1. alpha-quartz germania, F(O) center, net spin 1 μB at charge 0 and 0 μB at charge -1, in a metastable form at charge 0: HISS + one-dimensional multiphonon theory with HSE06 coupling (remark: one charge is never the lowest (negative U); it has rearranged away from the named sites; one vibration describes it poorly; from an extrapolated curve; other routes probably dominate; depends on where the coupling is taken; such values missed their lab check badly, and real capture can be far faster) direct multiphonon-emission cross section for valence-band hole capture at 300 K, q = -1 2.5e-21 cm²